At the DFT-PBEsol level, HfO2:Zr in the polar orthorhombic phase at 25% cation substitution, the dopants filling adjacent (010) cation planes in turn (homogeneous switching, Pca2_1 → Pbcm → Pca2_1 with O crossing the cation planes, stress-free Hf24Zr8O64 cell) (remark: not checked against measurements) shows a switching barrier E_b of 161.7 meV per formula unit, an end-point energy difference of the switching path (final minus initial) at fixed dopant arrangement of -0.1 meV per formula unit and a P_s = ΔP/2 along the c axis of 67.3 μC cm⁻².
At the r²SCAN-D4//ωB97X-D3(BJ) level, SiO⁺ formation from gas-phase SiOF (e⁻ + SiOF → SiO⁺ + F + 2e⁻) (remark: not checked against measurements) shows a 0 K thermochemical threshold energy of 15.23 eV.
At the r²SCAN ΔSCF on HSE06 geometries level, an O atom (bonded to 2 Hf at 2.10 to 2.31 Å and 2 Zr at 2.13 to 2.25 Å; 2.8 Å into the orthorhombic Hf0.5Zr0.5O2 from the interface) in a stack of amorphous SiO2 with an orthorhombic Hf0.5Zr0.5O2(100) overlayer (remark: atoms' shifts narrowly missed their lab check; one small model of the interface; the alloy is an ordered stand-in) shows an O 1s BE shift (vs. mean line inside orthorhombic Hf0.5Zr0.5O2) of 0.11 eV.
According to r²SCAN-D4/SMD//B3LYP-D4 with no outer waters, [Ni(H2O)6]²⁺ + C10H8N2 = [Ni(C10H8N2)(H2O)4]²⁺ + 2 H2O (aqueous) (ligand, in any protonation state: 2,2′-bipyridine) (remark: the same calculation in ωB97M-V/SMD missed its lab check; the method's mean absolute error on like measurements is 8.8 log units) has a common logarithm of the equilibrium binding constant at 25 °C of 14.2.
At the PBEsol (partly with r²SCAN force constants) + T-matrix and Boltzmann transport level, V_N in β-Si3N4 (6h N site, charge +1, no free-carrier scattering, 1e20 defects/cm³, 300 K, relaxation-time approximation) (remark: the same calculation in r2SCAN missed its lab check on dopants that give free carriers; the defect's scattering is probably a little low; this method makes the pure crystal's conductivity far too high; a lower structure may have been missed; this charge state may not be the stable one) shows a frequency below which phonons carry 50% of the heat of 4.0 THz and a phonon mean free path Λ corresponding to a normalized cumulative thermal conductivity of 50% of 88 nm.
According to r²SCAN+rVV10, the etch step (*Ge)2(*GeH)GeF + H2O(g) → (*Ge)2GeF(OH) + *GeH2 (H2O breaking the Ge-Ge dimer bond) on Ge(100)-(2×1), with one H on each dimer atom (1.28 nm² cell) (remark: not checked against measurements) has a pre-reaction adsorption energy (negative = favorable) of -0.39 eV and an E(product) − E(separated reactants) of -0.30 eV.
At the PBEsol on r²SCAN+rVV10 geometries level, a polar Pca2_1 Hf0.5Zr0.5O2(001) slab between the N faces of two VN(111) electrodes shorted together (cation-ordered monodomain film of 8 cation layers, rocksalt VN electrodes strained to the film lattice, sharp interfaces, P relative to cubic fluorite) (remark: the same calculation in r2SCAN+rVV10 missed its lab check; an electrode reconstructed; sensitive to spin; includes any change in the interface's bonding) shows a ferroelectric modulation of the electron barrier height (polarisation away from minus towards the electrode) of -0.96 eV.
At the r²SCAN-D4//ωB97X-D3(BJ) level, B(NCO)3(g) dissociating to B(NCO)2(g) and NCO(g) (remark: not checked against measurements) shows a bond strength (BDE, 0 K) of 5.38 eV.